We ran r²SCAN on TbZnSbO (P4/nmm) and found that its E_form is -1.89 eV/atom.

When CeB₂ (No. 191) is calculated with r²SCAN, the E_form is -0.53 eV/atom.

We ran r²SCAN on Ba₃LuSb₂O₉ (No. 71) and found that its E_form is -2.70 eV/atom.

When Rb3Li3As2 (R-3m) is calculated with r2SCAN+rVV10, the E_form is -0.61 eV/atom.

When OsSb2Te (P21/c) is calculated with r2SCAN+rVV10, the E_form is -0.14 eV/atom.

We ran r2SCAN+rVV10 on Ca₅Au₂ (No. 15) and found that its E_form is -0.54 eV/atom.

When scandium(III) fluoride (No. 221) is calculated with r²SCAN, the E_form is -4.25 eV/atom. Measurements on ScF3 (Pm-3m) find a formation enthalpy of -1629.2 kJ/mol, or -4.2214 eV/atom (298 K).

We ran r²SCAN on Zn2PN3 (Cmc21) and found that its E_form is -0.55 eV/atom.

When KSrAs (P-6m2) is calculated with HSE, the E_form is -0.60 eV/atom.

We ran r2SCAN+rVV10 on TlLaBrCl3 (Pmc21) and found that its E_form is -2.18 eV/atom.

We ran r²SCAN on HoZn (No. 221) and found that its E_form is -0.40 eV/atom.

When yttrium metaborate (No. 72) is calculated with r2SCAN+rVV10, the E_form is -3.01 eV/atom.

When Rh₂Pd₂Be₃Al (No. 123) is calculated with r²SCAN, the E_form is -0.78 eV/atom.

When strontium chlorate (No. 43) is calculated with r2SCAN+rVV10, the E_form is -0.93 eV/atom. Experimentally, Sr(ClO3)2 (Fdd2) has a formation enthalpy of -766 kJ/mol (single crystal, 298 K).

When CsKTe₃ (No. 44) is calculated with r2SCAN+rVV10, the E_form is -0.87 eV/atom.

We ran r2SCAN+rVV10 on ThCuSi (No. 194) and found that its E_form is -0.68 eV/atom.